Formula, Theory, "Shortest interfacial C–Ru bond, adsorbate C to surface Ru [Å]", "r_max(C–C), adsorbate-internal bonds [Å]"
CH3C(C)C(C)CH3 adsorbate on Ru(0001), rev-vdW-DF2, 2.02, 1.50